r²SCAN gives AsGa$_2$In$_2$P$_3$ (space group R3m) a calculated widest gap near the Fermi level of 0.618 eV and a calculated gap between filled and empty levels of 0.618 eV.
GGA-PBE predicts that a neutral Zn vacancy (site 2 of 4) in MgZn2S3 (space group Cm) (36-atom cell) has a mean outward shift of the defect site's first shell of neighbours of 0.091 Å and a largest shift of a host atom of 0.140 Å.
SevenNet-l3i5 (machine-learned potential) predicts that fluorine at the oxygen position (next to 1 Nb and 1 Ta) in NbO$_5$Ta (space group P2$_1$/m) (substitution level 1/20) has a substitution energy of -0.25 eV.
GGA-PBEsol gives rock-salt SSr(001) surface (space group Fm$\bar{3}$m) (t$_{film}$ = 12.0 Å) an ionization potential of 4.56 eV.
rev-vdW-DF2 predicts that a neutral V vacancy in rock-salt VC (space group Fm-3m) (32-atom cell) has a density of states within about 0.4 eV of the Fermi level of 0.504 states/eV per atom.
PET-OMAD-S (machine-learned potential) gives Br$_2$Cl$_2$Cs$_3$Rb (space group I4/mmm) a bulk modulus of 13 GPa.
HSE06@PBE gives the (010) surface of Ga2AsP (space group Cm) (11.7 Å film) an electron affinity of 3.67 eV.
PBE+D3(BJ) predicts that an ultrathin sheet of GeS$_4$Sn (space group I4$_1$/a) (2 layers thick) has an electron affinity of 4.65 eV.
GGA-PBEsol predicts that monoclinic CuF$_2$(010) surface (space group P2$_1$/c) (t$_{film}$ = 9.3 Å) has a surface energy of 0.53 J/m².
GGA-PBE predicts that Cd substituting for Mn (next to 2 Mn and 6 Te) in Mn3PdTe4 (space group C2/m) (1 in 12) has a substitution energy of 0.20 eV.
PBE+D3 gives the (11-20) surface of AlH3 (space group R-3c) (11.2 Å film) an ionization potential of 6.59 eV.
r²SCAN predicts that a neutral zinc-site vacancy in LiRuZn$_2$ (space group Fm$\bar{3}$m) (32-atom supercell, referenced to the pure elements) has a formation energy of 2.18 eV.